Simulation summary

When a neutral Pd atom interacting with a neutral Bi atom in vacuum (lowest electronic state found, relative to the separate atoms) is calculated with scalar-relativistic Hartree-Fock (remark: not checked against measurements; lacks spin-orbit coupling, which matters here), the interaction potential at an internuclear distance of 1.2 Å is 142.9 eV, the interaction potential at an internuclear distance of 1.3 Å is 93.10 eV, the interaction potential at an internuclear distance of 1.4 Å is 60.23 eV, the interaction potential at an internuclear distance of 1.5 Å is 38.94 eV, the interaction potential at an internuclear distance of 1.6 Å is 25.08 eV and the interaction potential at an internuclear distance of 1.8 Å is 10.14 eV.
We ran scalar-relativistic MP2 on a neutral Zr atom interacting with a neutral Os atom in vacuum (lowest electronic state found, relative to the separate atoms) (remark: not checked against measurements; lacks spin-orbit coupling, which matters here; far from CCSD(T), as second order isn't enough) and found that its interaction potential at an internuclear distance of 1.6 Å is -0.163 eV, its interaction potential at an internuclear distance of 1.8 Å is -7.697 eV and its interaction potential at an internuclear distance of 2 Å is -9.322 eV.
We ran scalar-relativistic CCSD(T) on a neutral Li atom interacting with a neutral Ge atom in vacuum (lowest electronic state found, relative to the separate atoms) (remark: not checked against measurements) and found that its interaction potential at an internuclear distance of 1.3 Å is 7.046 eV, its interaction potential at an internuclear distance of 1.4 Å is 4.912 eV, its interaction potential at an internuclear distance of 1.5 Å is 3.101 eV, its interaction potential at an internuclear distance of 1.6 Å is 1.613 eV, its interaction potential at an internuclear distance of 1.8 Å is -0.272 eV and its interaction potential at an internuclear distance of 2 Å is -1.207 eV.
We ran scalar-relativistic CCSD(T) on a neutral Al atom interacting with a neutral Cl atom in vacuum (lowest electronic state found, relative to the separate atoms) (remark: not checked against measurements) and found that its interaction potential at an internuclear distance of 0.9 Å is 91.11 eV, its interaction potential at an internuclear distance of 1 Å is 62.54 eV, its interaction potential at an internuclear distance of 1.1 Å is 41.76 eV, its interaction potential at an internuclear distance of 1.2 Å is 26.32 eV, its interaction potential at an internuclear distance of 1.3 Å is 15.28 eV and its interaction potential at an internuclear distance of 1.4 Å is 7.717 eV.
When a neutral Cs atom interacting with a neutral Os atom in vacuum (lowest electronic state found, relative to the separate atoms) is calculated with scalar-relativistic LDA (remark: not checked against measurements; lacks spin-orbit coupling, which matters here), the interaction potential at an internuclear distance of 2 Å is 0.692 eV, the interaction potential at an internuclear distance of 2.2 Å is -1.079 eV, the interaction potential at an internuclear distance of 2.4 Å is -1.948 eV and the interaction potential at an internuclear distance of 2.6 Å is -2.215 eV.
We ran scalar-relativistic Hartree-Fock on a neutral Rb atom interacting with a neutral Nb atom in vacuum (lowest electronic state found, relative to the separate atoms) (remark: not checked against measurements) and found that its interaction potential at an internuclear distance of 0.3 Å is 9481.7 eV, its interaction potential at an internuclear distance of 0.35 Å is 6325.7 eV, its interaction potential at an internuclear distance of 0.4 Å is 4441.9 eV, its interaction potential at an internuclear distance of 0.45 Å is 3246.7 eV, its interaction potential at an internuclear distance of 0.5 Å is 2319.7 eV and its interaction potential at an internuclear distance of 0.6 Å is 1262.3 eV.
When an isolated pair of neutral Se and Zr atoms (lowest electronic state found, relative to the separate atoms) is calculated with scalar-relativistic MP2 (remark: not checked against measurements), the interaction potential at an internuclear distance of 0.9 Å is 256.6 eV, the interaction potential at an internuclear distance of 1 Å is 168.1 eV, the interaction potential at an internuclear distance of 1.1 Å is 110.9 eV, the interaction potential at an internuclear distance of 1.3 Å is 47.42 eV, the interaction potential at an internuclear distance of 1.4 Å is 30.64 eV and the interaction potential at an internuclear distance of 1.5 Å is 18.25 eV.
When a neutral Ge atom interacting with a neutral Ag atom in vacuum (lowest electronic state found, relative to the separate atoms) is calculated with scalar-relativistic PBE0 (remark: not checked against measurements), the interaction potential at an internuclear distance of 0.7 Å is 696.2 eV, the interaction potential at an internuclear distance of 0.8 Å is 428.9 eV, the interaction potential at an internuclear distance of 0.9 Å is 270.6 eV, the interaction potential at an internuclear distance of 1 Å is 169.9 eV, the interaction potential at an internuclear distance of 1.1 Å is 105.0 eV and the interaction potential at an internuclear distance of 1.2 Å is 65.05 eV.
We ran scalar-relativistic LDA on a neutral Ca atom interacting with a neutral I atom in vacuum (lowest electronic state found, relative to the separate atoms) (remark: not checked against measurements) and found that its interaction potential at an internuclear distance of 1.2 Å is 85.73 eV, its interaction potential at an internuclear distance of 1.3 Å is 59.13 eV, its interaction potential at an internuclear distance of 1.4 Å is 41.34 eV, its interaction potential at an internuclear distance of 1.5 Å is 28.61 eV, its interaction potential at an internuclear distance of 1.6 Å is 19.48 eV and its interaction potential at an internuclear distance of 1.8 Å is 7.879 eV.
When a neutral Ru atom interacting with a neutral Pt atom in vacuum (lowest electronic state found, relative to the separate atoms) is calculated with scalar-relativistic Hartree-Fock (remark: not checked against measurements; lacks spin-orbit coupling, which matters here), the interaction potential at an internuclear distance of 1.1 Å is 154.4 eV, the interaction potential at an internuclear distance of 1.2 Å is 95.70 eV, the interaction potential at an internuclear distance of 1.3 Å is 60.18 eV, the interaction potential at an internuclear distance of 1.4 Å is 38.62 eV, the interaction potential at an internuclear distance of 1.5 Å is 24.96 eV and the interaction potential at an internuclear distance of 1.6 Å is 16.39 eV.
When a neutral F atom interacting with a neutral Pt atom in vacuum (lowest electronic state found, relative to the separate atoms) is calculated with scalar-relativistic ωB97M-V (remark: not checked against measurements; lacks spin-orbit coupling, which matters here), the interaction potential at an internuclear distance of 1.4 Å is 3.699 eV, the interaction potential at an internuclear distance of 1.5 Å is 0.044 eV and the interaction potential at an internuclear distance of 1.6 Å is -1.957 eV.
We ran scalar-relativistic MP2 on an isolated pair of neutral Mg and Ca atoms (lowest electronic state found, relative to the separate atoms) (remark: not checked against measurements; less sure, as one determinant describes the pair poorly) and found that its interaction potential at an internuclear distance of 2.8 Å is 1.110 eV and its interaction potential at an internuclear distance of 3 Å is 0.752 eV.